Q: What does r2SCAN+rVV10 give for KTi₆Nb₃Pb₃Sn₂ (I4mm, no. 107) (remark: the magnetic order is undecided)?
A: The largest atomic moment is 1.07 μB, the magnetisation is 0.05 T, the size of the spin polarisation at Fermi level is 20 % and the lead of parallel spins over the best other order is -1 meV per magnetic atom.

Task: estimate the r2SCAN+U result for Sr₂FeTiO₆ (P4/mmm, no. 123).
Answer: largest atomic moment 3.48 μB, magnetisation 0.40 T, size of the spin polarisation at Fermi level 100 % and lead of parallel spins over the best other order 25 meV per magnetic atom

Task: estimate the r2SCAN result for Pb₄Ru₄O₁₃ (F-43m, no. 216).
Answer: largest atomic moment 1.06 μB, magnetisation 0.00 T, size of the spin polarisation at Fermi level 0.00 % and lead of parallel spins over the best other order -131 meV per magnetic atom

Task: estimate the r2SCAN result for NiFe4Te4 (Pmm2).
Answer: largest atomic moment 3.06 μB, magnetisation 0.00 T, size of the spin polarisation at Fermi level 0.00 % and lead of parallel spins over the best other order -84.6 meV per magnetic atom